Calculated properties

We ran DFT (r2SCAN) on BaFe2TiO6 (space group R3) (+2% uniaxial strain along [0001], other dimensions held) and found that its magnetization M is 0.00 μB per atom.